{"formula": "gold(III) oxide (Au2O3)", "sg": "Fdd2", "case": "(101) slab, O termination above Au, from the bulk band edges", "xc": "hybrid DFT (HSE06)", "EA [eV]": 4.92}
{"formula": "half-Heusler ThPtSn(100)", "case": "ThSn termination above Pt, from the bulk band edges", "xc": "DFT (r2SCAN)", "EA [eV]": 2.99}
{"formula": "vacancy-ordered double perovskite rubidium hexaiodotellurate(100)", "sg": "P4/mnc", "case": "I termination above I and Rb2TeI2, from the bulk band edges", "xc": "r2SCAN+rVV10", "EA [eV]": 4.54}
{"formula": "RbNaS", "sg": "P4/nmm", "case": "(100) surface, ending in RbNaS over RbNaS, from the bulk band edges", "xc": "hybrid DFT (HSE06)", "EA [eV]": 0.88}
{"formula": "Sr3Se2S(103)", "sg": "Immm", "case": "Sr3Se2S termination above Sr3Se2S, from the bulk band edges", "xc": "hybrid DFT (HSE06)", "EA [eV]": 1.93}
{"formula": "ordered In0.25Al0.75N(10-1)", "sg": "Cm", "case": "N termination above 2 Al, N and InAlN2, from the bulk band edges", "xc": "DFT (r2SCAN)", "EA [eV]": 3.49}
{"formula": "Ba5Ru2O9(O2)", "sg": "C2/c", "case": "(110) surface, ending in Ba (out of Ba3Ru2) over O, half a plane of O, 2 O, Ba2Ru2 (out of Ba3Ru2) and 2 O, from the bulk band edges", "xc": "hybrid DFT (HSE06)", "EA [eV]": 1.57}
{"formula": "Mg2HgZnS4", "sg": "I-42m", "case": "(110) surface, ending in S over 2 Mg, from the bulk band edges", "xc": "hybrid DFT (HSE06)", "EA [eV]": 3.81}
{"formula": "PbSb2Te4(10-14)", "sg": "R-3m", "case": "a half layer of Pb termination above Te, from the bulk band edges", "xc": "hybrid DFT (HSE06)", "EA [eV]": 3.97}
{"formula": "MgCdSn2As4(001)", "sg": "I-4", "case": "a half layer of As termination above MgSn, from the bulk band edges", "xc": "r2SCAN+rVV10", "EA [eV]": 4.71}
{"formula": "BaHf2O5(100)", "sg": "C2/m", "case": "O termination above BaO, from the bulk band edges", "xc": "hybrid DFT (HSE06)", "EA [eV]": 2.30}
{"formula": "BaTi2O5", "sg": "Pnma", "case": "(001) surface, ending in O over Ba, from the bulk band edges", "xc": "DFT (r2SCAN)", "EA [eV]": 3.21}
{"formula": "RuSi4P4(101)", "sg": "P1", "case": "P termination above P and Si, from the bulk band edges", "xc": "hybrid DFT (HSE06)", "EA [eV]": 3.66}
{"formula": "K2Na2IrO4(010)", "sg": "P2_1/c", "case": "2 O termination above 2 Na, from the bulk band edges", "xc": "DFT (r2SCAN)", "EA [eV]": 2.46}
{"formula": "Sb3AsTe6", "sg": "P21/m", "case": "(001) surface, ending in Te over Sb, Te and Sb, from the bulk band edges", "xc": "hybrid DFT (HSE06)", "EA [eV]": 4.40}
{"formula": "KSmP4O12", "sg": "C2/c", "case": "(010) surface, ending in 2 O over 2 O, from the bulk band edges", "xc": "hybrid DFT (HSE06)", "remark": "4f levels left out", "EA [eV]": 1.31}
{"formula": "2H β-copper(I) thiocyanate(21-30)", "case": "CuSCN termination above CuSCN, from the bulk band edges", "xc": "hybrid DFT (HSE06)", "EA [eV]": 2.60}
{"formula": "ordered CdTe0.25Se0.75(010)", "sg": "Pmm2", "case": "CdSe termination above CdSe and CdTe, from the bulk band edges", "xc": "hybrid DFT (HSE06)", "EA [eV]": 4.69}
{"formula": "Sr3NF3", "sg": "Pm-3m", "case": "(210) surface, ending in SrN (out of Sr2NF) over SrF (out of SrF2) and Sr2NF, from the bulk band edges", "xc": "hybrid DFT (HSE06)", "EA [eV]": 0.24}
{"formula": "CuZnF4(110)", "sg": "C2/c", "case": "F termination above a half layer of Cu and F, from the bulk band edges", "xc": "DFT (r2SCAN)", "EA [eV]": 5.40}
{"formula": "Cu2MgSiSe2S2", "sg": "Fmm2", "case": "(113) surface, ending in Cu over S, from the bulk band edges", "xc": "hybrid DFT (HSE06)", "EA [eV]": 3.44}
{"formula": "BaTiRuO6", "sg": "P312", "case": "(0001) surface, ending in half a plane of Ba over 3 O, from the bulk band edges", "xc": "hybrid DFT (HSE06)", "EA [eV]": 3.06}
{"formula": "C24H26Cd2N4O10", "sg": "P-1", "case": "(010) surface, ending in H (out of HO) over H (out of CH2O2), CH (out of CH2), H (out of CH2), Cd, CHO2 (out of CH2O2), O (out of HO) and HN, from the bulk band edges", "xc": "r2SCAN+rVV10", "EA [eV]": 2.09}
{"formula": "eulytite (bismuth orthosilicate)", "case": "(110) slab, a half layer of O termination above a half layer of Bi, a half layer of O, Si, 2 O, Bi, O, O, Si, O, O, Bi, 2 O, Si and 2 O, from the bulk band edges", "xc": "hybrid DFT (HSE06)", "EA [eV]": 1.85}
{"formula": "CsHSi2O5(011)", "sg": "Pnma", "case": "a half layer of H termination above O, from the bulk band edges", "xc": "hybrid DFT (HSE06)", "EA [eV]": 0.58}
{"formula": "Sr7Zr(BO3)6(31-42)", "sg": "R-3", "case": "2 O termination above O, from the bulk band edges", "xc": "hybrid DFT (HSE06)", "EA [eV]": 0.78}
{"formula": "SrCoRuO6(11-22)", "sg": "P312", "case": "a half layer of O termination above O, a half layer of O and SrCoRu, from the bulk band edges", "xc": "r2SCAN+U", "EA [eV]": 5.92}
{"formula": "MgAl10O16(11-20)", "sg": "R3m", "case": "a half layer of Al4O8 termination above MgAl6O8, from the bulk band edges", "xc": "DFT (r2SCAN)", "EA [eV]": 1.42}
{"formula": "LaNiBi(111)", "sg": "F-43m", "case": "Bi termination above Ni, from the bulk band edges", "xc": "hybrid DFT (HSE06)", "EA [eV]": 4.42}
{"formula": "lanthanum ferrite perovskite(100)", "sg": "Pnma", "case": "2 O termination above La, from the bulk band edges", "xc": "hybrid DFT (HSE06)", "EA [eV]": 2.85}
{"formula": "ScCrF6(111)", "sg": "Fm-3m", "case": "a half layer of Cr termination above 3 F, from the bulk band edges", "xc": "hybrid DFT (HSE06)", "EA [eV]": 4.55}
{"formula": "BaNbVO6(10-10)", "sg": "P3", "case": "a half layer of BaO2 termination above V, from the bulk band edges", "xc": "DFT (r2SCAN)", "EA [eV]": 3.55}